Simulation summary

Formula & Symmetry & Method & Remark & Highest-frequency Γ mode without LO–TO splitting [cm^-1] \\
\hline
BiPbCsS$_3$ & #156 & r2SCAN+rVV10 & without LO-TO splitting & 259 \\